Simulation summary

Within r²SCAN, the neptunium chloride NpCl3 (P6_3/m) is found to have a net spin moment of 1.00 μB/atom.
Within r2SCAN+rVV10, the iron lead oxide FePbO3 (R-3) is found to have a net spin moment of 0.80 μB/atom.
Within HSE, Y2Fe2CSn2 (010) (C2/m) (10.1 Å film) is found to have a net spin moment of 0.66 μB/atom.
the francium potassium chromium oxide FrK2CrO4 (I-42m) was studied in GGA-PBEsol, where its net spin moment equals 0.12 μB/atom.
the titanium tin telluride Ti4SnTe8 (F-43m) was studied in HSEsol, where its net spin moment equals 0.16 μB/atom.
A (010)-oriented surface of lanthanum iron germanide La2FeGe4 (Amm2) (8.7 Å film) was studied in GGA-PBEsol, where its net spin moment equals 0.11 μB/atom.
Within GGA-PBEsol, LaFe (R-3m) is found to have a net spin moment of 0.58 μB/atom.
A (100)-oriented surface of Co-Pd-Ni compound Co2Pd2Ni3 (Imm2) (5.1 Å film) was studied in GGA-PBEsol, where its net spin moment equals 0.95 μB/atom.
A (100)-oriented film of barium ytterbium nickel oxide BaYb2NiO5 (about 7 Å thick) was studied in MGGAC (remark: 4f moments left out), where its net spin moment equals 0.22 μB/atom.
A (11-20)-oriented surface of rubidium chromium vanadium chloride RbCrVCl6 (P312) (9.3 Å film) was studied in GGA-PBEsol, where its net spin moment equals 0.67 μB/atom.
Within SOGGA, the (10-10) surface of Mn2Ga2Sn (P-3m1) (11.3 Å film) is found to have a net spin moment of 1.22 μB/atom.
the thulium chromium oxide TmCrO4 (I4_1/amd) was studied in N12-SX (remark: doubtful: the run may have ended in a false, metastable or unconverged electronic or spin state), where its net spin moment equals 0.50 μB/atom.